First-principles data

- 4H-SiC [P63mc], interstitial F, 4H polytype, charge +1: r²SCAN (remark: such values missed their lab check) initial-state C 1s binding-energy shift from the perfect crystal (one atom 1.5 Å from the defect's centre) 2.30 eV, initial-state C 1s binding-energy shift from the perfect crystal (one atom 2.3 Å from the defect's centre) 0.20 eV, initial-state C 1s binding-energy shift from the perfect crystal (one atom 2.6 Å from the defect's centre) 0.39 eV, initial-state C 1s binding-energy shift from the perfect crystal (one atom 2.7 Å from the defect's centre) 0.44 eV, initial-state C 1s binding-energy shift from the perfect crystal (mean over 2 atoms 2.9 Å from the defect's centre) 0.52 eV, initial-state C 1s binding-energy shift from the perfect crystal (one atom 3.2 Å from the defect's centre) 0.51 eV